DFT results

Within rev-vdW-DF2, the reaction cyclo[CH2CH2CH2CHCHCH]* → chd* + H* on Si-terminated C54-TiSi2(111) (chd: 1,3-cyclohexadiene) (remark: this method missed its lab check) is found to have an activation energy (Ea) relative to the adsorbed reactant state of 0.95 eV.

Within rev-vdW-DF2, the reaction BHOC(CH3)(CHC(CH3)(O))* → acac* + BH* on Ru(10-15) (acac: acetylacetonate) (remark: this method missed its lab check) is found to have an activation energy (Ea) relative to the adsorbed reactant state of 0.61 eV.

Within optB88-vdW//rev-vdW-DF2, Mo(CH2CHCH2)(CO)2(a) → Mo(CH2CHCH2)(CO)(a) + CO(a) on the molybdenum (110) surface (remark: the same calculation in rev-vdW-DF2 missed its lab check) is found to have an activation energy (Ea) relative to the adsorbed reactant state of 0.21 eV.

CH2CHCH2(a) → CH2CH(a) + CH2(a), CoSi(100), Co/Si termination was studied in RPBE//rev-vdW-DF2 (remark: the barrier may be too low, as DFT didn't follow the whole path), where its activation energy (Ea) relative to the adsorbed reactant state equals 1.20 eV.

Within r2SCAN+rVV10//rev-vdW-DF2, Zn(C2H5)F(a) → ZnF(a) + C2H5(a) on the rhodium (111) surface (remark: the same calculation in rev-vdW-DF2 missed its lab check; the saddle is mainly another motion than the bond's breaking; the slab's lower magnetic state isn't used) is found to have an activation energy (Ea) relative to the adsorbed reactant state of 0.22 eV and a transition-state level on the energy profile, with the gas-phase reactant as zero of -1.50 eV.

Within optB88-vdW//rev-vdW-DF2, the reaction SiN(CH3)2* → N(CH3)2* + Si* on Si-terminated hexagonal MoSi2(10-11) (remark: the same calculation in rev-vdW-DF2 missed its lab check) is found to have an activation energy (Ea) relative to the adsorbed reactant state of 0.84 eV.

*CH3CC → *CH3 + *C2 on the Al-terminated (100) facet of RuAl was studied in optB88-vdW//rev-vdW-DF2 (remark: the same calculation in rev-vdW-DF2 missed its lab check), where its activation energy (Ea) relative to the adsorbed reactant state equals 1.07 eV.

Within RPBE//rev-vdW-DF2, the reaction cyclo[CH(SiH2)CHCHCHCH]* → cyclo[CH(SiH)CHCHCHCH]* + H* on Ni/Si-terminated NiSi(010) (axes b < a < c) is found to have an activation energy (Ea) relative to the adsorbed reactant state of 0.18 eV.

Within RPBE//rev-vdW-DF2, the formation of MoON* and HCl* from MoO(HCl)N* on the Mo/N-terminated (001) facet of β-phase Mo2N is found to have an activation energy (Ea) relative to the adsorbed reactant state of 0.40 eV.

the reaction cyclo[CH2CH2CH2CHCH]* → cyclo[CH2CH2CHCHCH]* + H* on Co(0001) was studied in rev-vdW-DF2 (remark: this method missed its lab check), where its activation energy (Ea) relative to the adsorbed reactant state equals 0.41 eV and its transition-state level on the energy profile, with the gas-phase reactant as zero equals -0.75 eV.

cyclo[C(CHCH3)CHCHCHCH]* -> cyclo[C(CCH3)CHCHCHCH]* + H* on Si-terminated CoSi2(111) was studied in optB88-vdW//rev-vdW-DF2 (remark: the same calculation in rev-vdW-DF2 missed its lab check), where its activation energy (Ea) relative to the adsorbed reactant state equals 0.81 eV and its transition-state level on the energy profile, with the gas-phase reactant as zero equals -0.80 eV.

Within r2SCAN+rVV10//rev-vdW-DF2, the reaction CH3NH2* → CH2NH2* + H* on Al/Sc-terminated Al3Sc(111) (remark: the same calculation in rev-vdW-DF2 missed its lab check) is found to have an activation energy (Ea) relative to the adsorbed reactant state of 1.49 eV and a transition-state level on the energy profile, with the gas-phase reactant as zero of 0.26 eV.

Within r2SCAN+rVV10//rev-vdW-DF2, the reaction Ti(N(CH3)2)2Cl2* → Ti(N(CH3)2)2Cl* + Cl* on N/Ti-terminated TiN(100) (remark: the same calculation in rev-vdW-DF2 missed its lab check) is found to have an activation energy (Ea) relative to the adsorbed reactant state of 1.18 eV and a transition-state level on the energy profile, with the gas-phase reactant as zero of -2.75 eV.

the reaction AlH(CH3)2F* → AlH(CH3)2* + F* on Al/Rh-terminated RhAl(110) was studied in r2SCAN+rVV10//rev-vdW-DF2 (remark: the same calculation in rev-vdW-DF2 missed its lab check; a pose with a barely broken bond is lower), where its activation energy (Ea) relative to the adsorbed reactant state equals 0.75 eV.

Within rev-vdW-DF2, the reaction Al(Me-amd)(CH3)* → Al(Me-amd)* + CH3* on Al-terminated θ-CuAl2(001) precovered with 8.2 N per nm² (1.46 nm² cell, Me-amd: N,N'-dimethylacetamidinate) (remark: this method missed its lab check on clean surfaces' barriers; the surface itself rearranges; the saddle has no imaginary mode on a rigid slab; the search may have missed a lower arrangement of the layer; may include a further rebuilding of the surface) is found to have an activation energy (Ea) relative to the adsorbed reactant state of 1.43 eV and a reverse activation energy relative to the separately adsorbed products of 0.45 eV.

the decomposition of surface-bound SiCl3 to surface-bound SiCl2 and chlorine adatom on Ir(111) was studied in optB88-vdW//rev-vdW-DF2 (remark: the same calculation in rev-vdW-DF2 missed its lab check), where its activation energy (Ea) relative to the adsorbed reactant state equals 0.44 eV.